Computed values

1. MgV$_{2}$O$_{10}$P$_{2}$ [P2$_{1}$/c]: r²SCAN+U and HSE06 strongest infrared line wavenumber 811 cm-1, intensity of the strongest IR band 3440 km/mol, sum of infrared (IR) band intensities 16615 km/mol, maximum polar LO phonon wavenumber 1214 cm-1
2. CuBa$_{2}$O$_{2}$Br [R$\bar{3}$m]: r²SCAN+rVV10 and r²SCAN strongest infrared line wavenumber 302 cm-1, intensity of the strongest IR band 944 km/mol, sum of infrared (IR) band intensities 1861 km/mol, maximum polar LO phonon wavenumber 688 cm-1
3. monoclinic NbDyO$_{4}$: r2SCAN strongest infrared line wavenumber 586 cm-1, intensity of the strongest IR band 1535 km/mol, sum of infrared (IR) band intensities 6440 km/mol, maximum polar LO phonon wavenumber 844 cm-1
4. TlSe-type InTlTe$_{2}$: r²SCAN+rVV10 and r²SCAN strongest infrared line wavenumber 143 cm-1, intensity of the strongest IR band 263 km/mol, sum of infrared (IR) band intensities 661 km/mol, maximum polar LO phonon wavenumber 172 cm-1
5. La2YSbO7 [Imma]: r2SCAN strongest infrared line wavenumber 347 cm-1, intensity of the strongest IR band 1445 km/mol, sum of infrared (IR) band intensities 9569 km/mol, maximum polar LO phonon wavenumber 700 cm-1
6. Ca2AlTaO6 [P21/c]: r2SCAN strongest infrared line wavenumber 273 cm-1, intensity of the strongest IR band 1349 km/mol, sum of infrared (IR) band intensities 10553 km/mol, maximum polar LO phonon wavenumber 793 cm-1
7. barium copper palladium fluoride (BaCuPd$_{2}$F$_{8}$) [P$\bar{1}$]: r²SCAN and HSE06 strongest infrared line wavenumber 488 cm-1, intensity of the strongest IR band 852 km/mol, sum of infrared (IR) band intensities 2603 km/mol, maximum polar LO phonon wavenumber 613 cm-1
8. HfBa$_{2}$Se$_{3}$S [Immm]: r²SCAN+rVV10 and r²SCAN strongest infrared line wavenumber 344 cm-1, intensity of the strongest IR band 1295 km/mol, sum of infrared (IR) band intensities 3752 km/mol, maximum polar LO phonon wavenumber 411 cm-1
9. InCuSiSe$_{4}$ [I$\bar{4}$]: r²SCAN+rVV10 and r²SCAN strongest infrared line wavenumber 418 cm-1, intensity of the strongest IR band 590 km/mol, sum of infrared (IR) band intensities 1466 km/mol, maximum polar LO phonon wavenumber 432 cm-1
10. cesium titanium bromide (CsTiBr$_{3}$) [C2/m]: r²SCAN+U+rVV10 and HSE06 strongest infrared line wavenumber 199 cm-1, intensity of the strongest IR band 136 km/mol, sum of infrared (IR) band intensities 391 km/mol, maximum polar LO phonon wavenumber 257 cm-1
11. In$_{5}$S$_{5}$Br [Pmn2$_{1}$]: r2SCAN strongest infrared line wavenumber 219 cm-1, intensity of the strongest IR band 904 km/mol, sum of infrared (IR) band intensities 4415 km/mol, maximum polar LO phonon wavenumber 332 cm-1
12. bismuth magnesium vanadium oxide (BiMgVO$_{5}$) [P2$_{1}$/c]: r2SCAN strongest infrared line wavenumber 783 cm-1, intensity of the strongest IR band 872 km/mol, sum of infrared (IR) band intensities 7211 km/mol, maximum polar LO phonon wavenumber 927 cm-1